compound & space group & method & remark & net spin moment [Bohr magnetons per atom] \\
\hline
ZrNbGaGe3 & No. 5 & r2SCAN & - & 0.00 \\
BaCd2WN4 & No. 121 & r2SCAN & - & 0.00 \\
LiVSiS3 & No. 162 & r2SCAN+rVV10 & - & 0.00 \\
W3Ge & No. 123 & r2SCAN & - & 0.00 \\
BaLa2O4 & Pnma & r2SCAN+rVV10 & - & 0.00 \\
KNb3O8 & P21/m & HSE06 & - & 0.00 \\
Ba6Mg11F34 & No. 2 & r2SCAN & - & 0.00 \\
CuTaO3 & No. 167 & HSE06 & - & 0.00 \\
UTaO5 & No. 57 & r2SCAN+U & - & 0.00 \\
GeSi2C3 & No. 36 & r2SCAN+rVV10 & - & 0.00 \\
CeTh7O16 & No. 12 & r2SCAN & - & 0.00 \\
Sc4NiAu3Pb4 & No. 215 & r2SCAN & - & 0.00 \\
SmTa26C27 & Fm-3m & r2SCAN & 4f moments left out & 0.00 \\
Ag3Nb4O12 & No. 2 & r2SCAN & - & 0.00 \\
Cs2Rb2Ge4Ta2O15 & No. 5 & r2SCAN & - & 0.00 \\
Pt3In5 & No. 12 & r2SCAN & - & 0.00 \\